Simulation summary

triclinic La₂Bi₇O₁₄ (P1) / r2SCAN shifted to the HSE06 gap / computed onset above band gap 0.13 eV / onset of direct absorption at 10 per μm 1.28 eV / direct absorption at 589 nm 4.9 per μm / efficiency of an ideal solar cell 0.5 μm thick by direct absorption 27.8 %